First-principles data

AlI3* on Al3Ta(110) (Al-terminated) with 5.7 I per nm² pre-adsorbed, A = 1.4 nm²; rev-vdW-DF2 (remark: this method missed its lab check on clean surfaces; the layer rearranges into a higher form than its reference, and a lower one may exist; an adsorbed state may be short-lived); adsorption energy ΔE_ads (exothermic negative) -0.05 eV; change in adsorption energy relative to the clean surface (positive = weaker binding) 2.61 eV